Calculated properties

| Formula | Space group | Case | Theory | Remark | Substitution energy E$_{sub}$ [eV] |
|---|---|---|---|---|---|
| ordered W$_{0.5}$Mo$_{0.5}$N | P3m1, #156 | S substituting for N (SN) (site 3 of 4), 1 in 16 | r2SCAN+D3(BJ)-ATM | - | 1.97 |
| Na3WN3 | Cc | Cd substituting for Na (site 4 of 6), 1 in 12 | optB88-vdW | doubtful: it includes the strain energy of another functional's geometry | 1.72 |
| ordered ZnTe$_{0.5}$Se$_{0.5}$ | P$\bar{4}$m2, #115 | As substituting for Se (AsSe), 1 in 8 | r²SCAN | doubtful | 1.83 |
| niobium iron antimonide | F$\bar{4}$3m, #216 | W substituting for Nb (WNb), 1 in 8 | MACE-MPA-0 (machine-learned potential) | - | 1.84 |
| MoAlB MAB phase | - | Pb substituting for Al (PbAl), 1 in 10 | r²SCAN | doubtful: it includes the strain energy of another functional's geometry | 3.62 |
| sodium yttrium sulfide | R$\bar{3}$m, #166 | Bi substituting for Y (BiY), 1 in 7 | DFT-LDA | doubtful: it includes the strain energy of another functional's geometry | 4.63 |
| Ti$_3$AlC | R$\bar{3}$m, #166 | P substituting for C (PC), 1 in 7 | r²SCAN | - | 1.71 |
| ordered Zr$_{0.5}$Ti$_{0.5}$S$_2$ | P$\bar{3}$m1, #164 | P substituting for S (PS) (next to 3 Zr), 1 in 16 | PBE+D3(BJ) | - | 2.48 |
| alpha-elemental tin | Fd$\bar{3}$m, #227 | substitutional B (BSn), 1 in 32 | LAK | doubtful: it includes the strain energy of another functional's geometry | 1.91 |
| Ga4TeSSe2 | P3m1, #156 | antimony substitutional on sulfur (SbS), 1 in 4 | revPBE+D3 | doubtful: it includes the strain energy of another functional's geometry | 1.69 |
| Ta3TiC4 | Pm-3m | Cl substituting for C (next to 6 Ta), 1 in 16 | r²SCAN | doubtful | 3.41 |
| Zn$_2$PBr | R3m, #160 | As substituting for P (AsP), under +1% of biaxial strain in the (0001) plane (on the ordered crystal's own axes), 1 in 7 | vdW-DF | doubtful: it includes the strain energy of another functional's geometry | 0.43 |
| InAl$_5$N$_6$ | Cm, #8 | Sn substituting for Al (SnAl) (site 5 of 5), 1 in 15 | PBE+D3 | doubtful: it includes the strain energy of another functional's geometry | 5.20 |
| Sn$_2$GeSi$_3$N$_8$ | C2, #5 | Al substituting for Si (AlSi) (site 1 of 2), 1 in 6 | PET-OMat-S (machine-learned potential) | - | 0.69 |
| lithium osmate | R$\bar{3}$c, #167 | Bi substituting for Os (BiOs), 1 in 8 | DFT-LDA | doubtful: it includes the strain energy of another functional's geometry | 1.69 |
| Ga3AlO6 | R3 | Si substituting for Al, 1 in 4 | PET-OMat-S (machine-learned potential) | - | 2.13 |
| Mg$_2$CdZn$_3$O$_6$ | P3m1, #156 | F substituting for O (FO) (site 5 of 6), 1 in 18 | SevenNet-0 (machine-learned potential) | - | -0.88 |
| MgZnSSe | P3m1, #156 | Sb substituting for S (SbS) (next to 4 Zn), 1 in 12 | PET-OMat-S (machine-learned potential) | - | 2.49 |
| ordered Ga$_{0.5}$Al$_{0.5}$N | Pmc2$_1$, #26 | Sn substituting for Ga (SnGa), 1 in 8 | MACE-MPA-0 (machine-learned potential) | - | 1.71 |
| ordered Hf$_{0.5}$Zr$_{0.5}$O$_2$ | I$\bar{4}$m2, #119 | Ta substituting for Hf (TaHf), 1 in 5 | GGA-PBE | doubtful: it includes the strain energy of another functional's geometry | 3.33 |
| H2CdO2 | P-3m1 | In substituting for Cd, under +1% of biaxial strain in the (0001) plane (on the ordered crystal's own axes), 1 in 6 | PET-OMat-S (machine-learned potential) | doubtful: it includes the strain energy of another functional's geometry | -0.14 |
| corundum-type In2O3 | R-3c | Sn substituting for In, 1 in 16 | r²SCAN | - | 0.69 |
| In2Al2P3As | Pmm2 | Cd substituting for Al (next to 4 P), 1 in 8 | vdW-DF-cx | doubtful: it includes the strain energy of another functional's geometry | 1.67 |
| β-moly disilicide | P6$_2$22, #180 | Sn substituting for Mo (SnMo), 1 in 9 | PET-MAD-S 1.6 (machine-learned potential) | - | 6.48 |
| ordered Zr$_{0.5}$Ti$_{0.5}$Si | Pmc2$_1$, #26 | As substituting for Si (AsSi) (next to 2 Si, 3 Ti and 4 Zr), 1 in 16 | GGA-PBE | doubtful: it includes the strain energy of another functional's geometry | 0.33 |
| wurtzite cadmium monosulfide | P6$_3$mc, #186 | In substituting for Cd (InCd), 1 in 18 | PBE+D3(BJ) | doubtful: it includes the strain energy of another functional's geometry | 0.78 |
| ordered Ge$_{0.125}$Si$_{0.875}$ | P$\bar{4}$2m, #111 | Sb substituting for Ge (SbGe), under -2.25% of biaxial strain in the (001) plane, 1 in 4 | GGA-PBE | doubtful: it includes the strain energy of another functional's geometry | 1.04 |
| ordered Hf$_{0.5}$Zr$_{0.5}$N | P$\bar{6}$m2, #187 | F substituting for N (FN), 1 in 18 | DFT-LDA | - | 0.67 |
| Pt$_3$SSe$_3$Te$_2$ | P3m1, #156 | Bi substituting for Se (BiSe) (site 3 of 3), 1 in 12 | PET-OMAD-S (machine-learned potential) | doubtful: it includes the strain energy of another functional's geometry | 0.40 |
| LiC | Immm, #71 | P substituting for C (PC), 1 in 16 | MACE-MPA-0+D3(BJ) (machine-learned potential) | - | 0.68 |
| ordered Al$_{0.25}$Ga$_{0.75}$P | P$\bar{4}$2m, #111 | As substituting for P (AsP), under +2.4% of biaxial strain in the (001) plane, 1 in 16 | WC | doubtful: it includes the strain energy of another functional's geometry | 0.19 |
| TiTaAl$_4$ | Imma, #74 | Si substituting for Al (SiAl) (site 2 of 4), 1 in 16 | PET-MAD-S 1.6 (machine-learned potential) | - | 0.15 |